We ran LDA on r²SCAN+rVV10 geometries on N in place of O at the 180° domain wall on (010) in polar orthorhombic (Pca21) ZrO2 (with the tetragonal pattern kept and the polar layers in register, charge -1, defect at (0.25, 0.25, 0.25) of the non-polar parent's cell, 4-fold O site, one defect per 54 Å² of wall, wall moving with oxygen staying in its cation tetrahedron) (remark: not checked against measurements; may be far too low, as this method favours a form midway through the step) and found that its ΔE‡ for motion of the undefected domain wall, same area of wall is 0.174 eV.
When a 180° domain wall on (112̄0) in wurtzite-type GaN containing a N vacancy (armchair IDB with a defect of charge +1 per 114 Å² of wall, coherent flat-wall migration) is calculated with HSE06 on r²SCAN+rVV10 geometries (remark: not checked against measurements), the ΔE‡ for motion of the undefected domain wall, same area of wall is 2.262 eV.